Simulation summary

crystal & symmetry & case & functional & remark & surface formation energy [J/m2] \\
\hline
Ni3CuAl2 & P4/mmm & (101) face, 8.2 Å film & vdW-DF-cx & doubtful: it includes the strain energy of another functional's geometry & 2.53 \\